Calculated properties

formula  system  functional  remark  result
B adatom on Cu(110)  -  RPBE  the same calculation in r2SCAN+rVV10 missed its lab check on barriers; the adatom is metastable, as it's lower once it enters or rearranges the surface  adatom migration barrier for hopping in the most favourable direction 0.214 eV
monoclinic hafnium dioxide  Lu-S pair (Lu_{Hf}–S_{O}), charge +3, at a 3-fold site of O, C1 symmetry, local vibrational mode: the highest of 2, mainly a stretch of O-S  r2SCAN  its lab check passed, but had no case like this  harmonic frequency ω 892 1/cm; harmonic wavenumber ω for the ³⁴S-labeled defect (³⁴S replacing its own ³²S) 882 1/cm; harmonic LVM frequency with one ¹⁶O located 1.57 Å from the defect S replaced by ¹⁸O 866 1/cm